Compound & Space group & Theory & Electron band mass [m₀] \\
\hline
PbMg(BO₃)₂ & R-3 & r2SCAN+rVV10 & 0.95 \\
HgCd₂Cl₆ & P-1 & r2SCAN+D4 & 0.59 \\